Computed values

Formula, Case, Functional, ΔE_mix vs. isostructural 2D BiSc₃Se₂Te₄ and 2D BiSc₃Se₂S₄ [meV per atom]
BiSc3Se2Te2S2, sheet, MACE-MPA-0 (machine-learned potential), 15.70
BiSc₃Se₂Te₃S, 2D form, MACE-MPA-0 (machine-learned potential), -11.71